Q: What does AM05 give for TaRh4 (I4/mmm)?
A: The density of states within about 0.4 eV of the Fermi level is 1.135 states/eV per atom.

Q: What does PBEsol give for a Zr-for-Y substitution in orthorhombic Y2Au3Ga4Al intermetallic (C222, no. 21) (1 of 6 replaced)?
A: The substitution energy is 1.21 eV.

Task: estimate the PET-OMat-S (machine-learned potential) result for tetragonal Ti2CrCN2 (I4mm, no. 107) (remark: not the ground state).
Answer: elastic constant C44 123.6 GPa and Poisson's ratio (Hill average) 0.247

Task: estimate the PBEsol result for the (1 1 0) orthorhombic Ga3N2P surface (Cmc21, no. 36) (thickness t = 10.2 Å).
Answer: electron affinity 4.13 eV

Task: estimate the PBEsol result for the neutral In vacancy (site 2 of 2) in rhombohedral RbYIn2I6 (rubidium yttrium indium iodide) (R3, no. 146) (30 atoms per supercell) (remark: doubtful: the moment doesn't fit the electron count, so bands are partly filled on this k-mesh).
Answer: net spin moment of the cell 0.778 μB and largest spin moment on one atom 0.215 μB

Q: What does PBEsol give for the neutral Rb vacancy in orthorhombic RbFe2Te3 (rubidium iron telluride) (Cmcm, no. 63) (24 atoms per supercell)?
A: The mean outward shift of the defect site's first shell of neighbours is -0.005 Å and the largest shift of a host atom is 0.115 Å.

Task: estimate the HSE06 result for the neutral Mg vacancy in tetragonal Mg2NiIn8 intermetallic (P4/mmm, no. 123) (33-atom supercell, elemental reference states) (remark: doubtful: it includes the strain energy of another functional's geometry).
Answer: formation energy 0.27 eV

Task: estimate the r²SCAN+SOC result for the (1 1 0) surface plane of tetragonal Hf2Pd3Ag intermetallic (P4mm, no. 99) (thickness t = 9.7 Å).
Answer: calculated band gap 0.00 eV

Task: estimate the HSE06 result for the (0001) surface of MgCu2Zn4 (R-3m) (6.2 Å film).
Answer: calculated band gap 0.00 eV

Task: estimate the r²SCAN result for Fe substituting for Si in Bi2Si3O9 (P63/m) (1 in 6).
Answer: net spin moment of the cell 4 μB and largest spin moment on one atom 3.077 μB

Task: estimate the r²SCAN-L result for a Fe-for-Pt substitution (site 1 of 4) in monoclinic CoPt4Ni3Si8 (cobalt platinum nickel silicide) (Pm, no. 6) (1 of 8 replaced).
Answer: density of states within about 0.4 eV of the Fermi level 0.279 states/eV per atom

Task: estimate the SOGGA11 result for hexagonal ordered CaMg0.5Zn1.5 (P63/mmc, no. 194).
Answer: density of states within about 0.4 eV of the Fermi level 0.539 states/eV per atom

Q: What does r²SCAN give for a Sb-for-S substitution (site 3 of 4) in monoclinic Hg2Zn3S4Se (Cm, no. 8) (1 of 20 replaced)?
A: The lattice constant a is 13.34 Å, the lattice constant b is 3.969 Å, the lattice constant c is 9.868 Å, the mean distance from the doped site to its 4 nearest neighbours is 2.617 Å and the change in volume per atom is 1.370 %.

Q: What does r²SCAN+D3(BJ) give for a two-dimensional structure of monoclinic SnGeSSe3 (Cm, no. 8) (number of layers: 2) (remark: doubtful)?
A: The ionization potential is 5.93 eV.

Q: What does PBEsol give for tetragonal MoPtNi2 intermetallic (I-4m2, no. 119) (remark: without LO-TO splitting)?
A: The highest zone-center phonon frequency is 251 cm⁻¹.

Task: estimate the HSE06 result for the (11-20) surface of YNiAl4Ge2 (R-3m) (8.1 Å film).
Answer: density of states within about 0.2 eV of the Fermi level 0.329 states/eV per atom

Task: estimate the r²SCAN+rVV10 result for a S-for-Te substitution (site 2 of 4) in trigonal WMo2Se2Te4 (P3m1, no. 156) (1 of 28 replaced).
Answer: substitution energy -1.20 eV

Task: estimate the WC result for the (1 1 1) cubic vanadium surface (Im-3m, no. 229) (thickness t = 16.2 Å).
Answer: density of states within about 0.2 eV of the Fermi level 1.675 states/eV per atom

Q: What does PBEsol give for the (1 1 0) surface plane of orthorhombic AgZn4 intermetallic (Immm, no. 71) (thickness t = 9.2 Å) (remark: doubtful: the cells may differ in a second way, such as a distortion that only some of them made, so their differences needn't come from the stated change)?
A: The surface energy is 0.63 J/m².

Q: What does PET-OMat-S (machine-learned potential) give for orthorhombic PbCd4Te5 (lead cadmium telluride) (Imm2, no. 44)?
A: The volume is 38.7 Å³ per atom.

Task: estimate the SCAN+rVV10 result for cubic CrIrGa2 intermetallic (Fm-3m, no. 225).
Answer: density of states within about 0.4 eV of the Fermi level 0.374 states/eV per atom, spin polarisation near the Fermi level 51.10 % and largest spin moment on one atom 3.365 μB

Q: What does r²SCAN give for the (0 1 0) surface plane of monoclinic Y3Co2Sn3 intermetallic (C2/m, no. 12) (thickness t = 4.3 Å)?
A: The surface energy is 1.42 J/m².

Task: estimate the HISS result for the (0 1 0) monoclinic InAl4P2As3 surface (Cm, no. 8) (thickness t = 6.0 Å).
Answer: ionization potential 6.13 eV

Task: estimate the MEAM (force field) result for the (10-11) surface plane of rhombohedral V7Co6 intermetallic (R-3m, no. 166) (thickness t = 8.0 Å).
Answer: surface energy 2.49 J/m²

Task: estimate the HSE06 result for the (0 0 1) monoclinic copper(II) hexafluorozirconate surface (C2/m, no. 12) (thickness t = 4.1 Å) (remark: doubtful).
Answer: calculated band gap 5.03 eV

Task: estimate the r²SCAN+rVV10 result for a neutral Li interstitial in orthorhombic Ti2WMoTe8 (titanium tungsten molybdenum telluride) (Pmm2, no. 25) (24-atom supercell, elemental reference states).
Answer: formation energy -1.38 eV

Task: estimate the r²SCAN result for the neutral In vacancy (site 1 of 2) in orthorhombic AgCuIn4 intermetallic (Cccm, no. 66) (36 atoms per supercell).
Answer: mean outward shift of the defect site's first shell of neighbours -0.045 Å and largest shift of a host atom 0.218 Å

Q: What does TASK give for tetragonal YFeCrSi2 (yttrium iron chromium silicide) (I-4m2, no. 119)?
A: The calculated band gap is 0.00 eV.

Task: estimate the LDA result for orthorhombic Cd4Zn3S7 (cadmium zinc sulfide) (Imm2, no. 44) (remark: doubtful: it includes the strain energy of another functional's geometry).
Answer: formation energy -0.74 eV per atom

Q: What does PET-OMAD-S (machine-learned potential) give for monoclinic La2Ir2Al2Ga intermetallic (C2/m, no. 12)?
A: The volume is 20.3 Å³ per atom.

Task: estimate the HSE06 result for the (0 0 1) surface plane of orthorhombic TiNb2Ge6 (titanium niobium germanide) (C222, no. 21) (thickness t = 13.5 Å).
Answer: calculated band gap 0.00 eV

Q: What does r²SCAN give for tetragonal YZr2Zn intermetallic (P4mm, no. 99)?
A: The lattice constant a is 3.331 Å and the lattice constant c is 8.322 Å.